Computed values

4H-zinc sulphide, Te_S center (site 1 of 2), 1 in 16 | r²SCAN | unit cell dimension a 3.842 angstrom | cell parameter along the c axis 12.57 angstrom | mean distance between the dopant and its 4 nearest neighbours 2.543 angstrom | ΔV_atom/V_atom 2.624 %